DFT results

Calculations on WF₆ adsorbed on H-terminated 4H-SiC(0001̄), with one H on each top C atom (molecular adsorption, coverage 1.02 nm⁻²) with rev-vdW-DF2//r2SCAN+rVV10 (remark: not checked against measurements; the gap nearly closes, so it's sensitive to the cell and method) yield an adsorbate binding energy Eb (more negative = stronger binding) of -0.40 eV.
With RPBE-D3//r2SCAN+rVV10, we obtain for XeF2 adsorbed on GaN(0001), with NH2 on three in four of the top Ga atoms and NH3 on the rest (coverage 0.95 per nm², intact) (remark: not checked against measurements; the slab has an unscreened polarization field; at best metastable, as a reacted form is lower in r2SCAN+rVV10) an adsorbate binding energy Eb (more negative = stronger binding) of -0.28 eV.
Calculations on MoI₄ adsorbed on Mo(110) already carrying 10.7 CO adsorbates per square nanometre (supercell area of 1.12 nm²) with r2SCAN+rVV10//rev-vdW-DF2 (remark: the same calculation in rev-vdW-DF2 missed its lab check on clean surfaces; an adsorbed state may be short-lived; it may split as it lands; a ligand has nearly left the adsorbed molecule) yield an adsorption energy ΔE_ads (exothermic negative) of -1.32 eV.
With optB88-vdW//rev-vdW-DF2, we obtain for TaBr₅ adsorbed on the C₂H₅-precovered Al-terminated Al₃Ta(110) surface (5.0 C₂H₅/nm²) (supercell area of 1.4 nm²) (remark: the same calculation in rev-vdW-DF2 missed its lab check on clean surfaces) an adsorption energy ΔE_ads (exothermic negative) of -0.72 eV.
With RPBE//rev-vdW-DF2, we obtain for O₃ on O-precovered Ir(211) (9.1 O/nm²) (supercell area of 1.09 nm²) (remark: the same calculation in rev-vdW-DF2 missed its lab check on clean surfaces; the layer rearranges into a higher form than its reference, and a lower one may exist; an adsorbed state may be short-lived; it may split as it lands; the layer has a lower arrangement that the search missed; the search may have missed a lower arrangement of the layer) an adsorption energy ΔE_ads (exothermic negative) of -0.03 eV.
With optB88-vdW//rev-vdW-DF2, we obtain for RuCl₂(CO)₃ adsorbed on Al-terminated RuAl(100) precovered with 3.7 Cl per nm² (supercell area of 1.07 nm²) (remark: the same calculation in rev-vdW-DF2 missed its lab check on clean surfaces; the search may have missed a lower arrangement of the layer) an adsorption energy ΔE_ads (exothermic negative) of -4.28 eV.
With RPBE//rev-vdW-DF2, we obtain for Rh(C₂H₄)₂(O2C5H7) adsorbed on C₂H₅-precovered Rh(111) at 5.1 C₂H₅ nm⁻² (1.57 nm² cell, acac: acetylacetonate) (remark: the same calculation in rev-vdW-DF2 missed its lab check on clean surfaces) an adsorption energy ΔE_ads (exothermic negative) of 0.39 eV.
With r2SCAN+rVV10//rev-vdW-DF2, we obtain for SiH₃N(CH₃)₂ adsorbed on the CH₃O-precovered Si-terminated NbSi₂(101̄2) surface (3.9 CH₃O/nm²) (supercell area of 1.53 nm²) (remark: the same calculation in rev-vdW-DF2 missed its lab check on clean surfaces; an adsorbed state may be short-lived) an adsorption energy ΔE_ads (exothermic negative) of -1.14 eV.
With ωB97M-V//r2SCAN+rVV10, we obtain for GaMe3 adsorbed on β-Si3N4(10-10) with 4.5 NH2 and 4.5 NH per nm² (molecular adsorption, coverage 0.76 nm⁻²) (remark: not checked against measurements) an adsorbate binding energy Eb (more negative = stronger binding) of -1.23 eV.
Calculations on SiH(NMe2)3 adsorbed on aminated monoclinic HfO2(001), with 3.8 bridging NH2 and 3.8 bridging OH per nm² (molecular adsorption, coverage 0.95 nm⁻²) with rev-vdW-DF2//r2SCAN+rVV10 (remark: not checked against measurements; the surface is metastable, as it has a lower form) yield an adsorbate binding energy Eb (more negative = stronger binding) of -0.70 eV.
Calculations on BCl₃ on clean tetragonal SrTiO₃(001) with an outermost TiO₂ layer (molecular adsorption, coverage 0.83 nm⁻²) with HSE06-D3//r2SCAN+rVV10 (remark: not checked against measurements; the real surface's reconstruction is left out) yield an adsorbate binding energy Eb (more negative = stronger binding) of -2.87 eV.
With r2SCAN+rVV10, we obtain for ZrCl4 adsorbed on a free monolayer of MoSe2 (coverage 0.66 per nm², intact) (remark: not checked against measurements) an adsorbate binding energy Eb (more negative = stronger binding) of -0.46 eV.
With RPBE//rev-vdW-DF2, we obtain for MoI4 adsorbed on Si-terminated Mo3Si(110) precovered with 5.9 I per nm² (1.35 nm² cell) (remark: the same calculation in rev-vdW-DF2 missed its lab check on clean surfaces) an adsorption energy ΔE_ads (exothermic negative) of 0.27 eV.
Calculations on ZrCp(NMe2)3 adsorbed on Ge(100)-(2×1), with one OH and one H on each dimer, and every OH on the same side of the row (molecular adsorption, coverage 0.78 nm⁻²) with ωB97M-V//r2SCAN+rVV10 (remark: not checked against measurements; at best metastable, as a reacted form is lower in r2SCAN+rVV10) yield an adsorbate binding energy Eb (more negative = stronger binding) of -1.20 eV.
With rev-vdW-DF2, we obtain for the SiHCl₃ + bare TiN(111) (Ti-terminated) system (molecular adsorption, coverage 1.08 nm⁻²) (remark: the same calculation in r2SCAN+rVV10 missed its lab check; at best metastable, as a reacted form is lower in r2SCAN+rVV10) an adsorbate binding energy Eb (more negative = stronger binding) of -0.77 eV.
Calculations on N₂H₄ adsorbed on a Ru(0001) slab already carrying 3.1 Me-amd per nm² (1.59 nm² cell, Me-amd: N,N'-dimethylacetamidinate) with RPBE//rev-vdW-DF2 (remark: the same calculation in rev-vdW-DF2 missed its lab check on clean surfaces) yield an adsorption energy ΔE_ads (exothermic negative) of 0.62 eV.